crystal, space group, method, remark, result, measured
Sr3Pd2, P4/mbm, "r²SCAN, for the best-conducting or the mean polarisation", above a zero of ε1 at 0.20 eV that is too damped to count, energy of the first plasmon for the polarisation of highest conductivity or averaged over polarisations 6.84 eV, -
Ba3Zn2As2O2, R-3m, r2SCAN, -, volumetric mass density 5.68 g/cm³; E_compound − E_competing phases -10 meV atom⁻¹; cohesive energy (E_coh) 3.99 eV per atom, -
rock salt CsCl, -, r²SCAN+rVV10, -, volumetric mass density 3.37 g/cm³; E_compound − E_competing phases 39 meV atom⁻¹; cohesive energy (E_coh) 3.35 eV per atom, "density 3.23 g/cm³ (halite type, high-temperature phase); CsCl (Pm-3m): cohesive energy 3.27 eV per atom"
YNiAl, P-62m, r2SCAN, -, α_sol (flat surface) 41 %; localised surface plasmon Q factor (−ε_1/ε_2) for 450 nm light 0.25; R at 450 nm 55 %; 450 nm reflectivity contrast between light polarizations 3 points, -